First-principles data

Y incorporated on the La sublattice (Y_La) in hexagonal La2O3 (space group No. 164) (charge -1, spin 1/2, about Cs symmetry, nucleus: La with 7 O at 2.37 to 2.90 Å, 3.73 Å from the atom with the most spin, mean of 2 alike) was studied in r2SCAN on HSE06 geometries (remark: hardly checked against measurements for such a metal; the defect's images may have set the spin's place; the orbital term is left out, and may be large; the isotropic part lacks core polarization), where its isotropic part of the ¹³⁹La hyperfine tensor equals -8.02 MHz and its ¹³⁹La dipolar hyperfine term A_dip (A∥ = A_iso + 2A_dip) equals 3.71 MHz.